Crystal; Symmetry; Functional; Rms displacement along one axis at 298 K (Bi) [Å]; Rms displacement along one axis at 298 K (W) [Å]; Rms displacement along one axis at 298 K (O) [Å]
orthorhombic WBi2O6; Pca2_1; DFT-r2SCAN; 0.084; 0.062; 0.096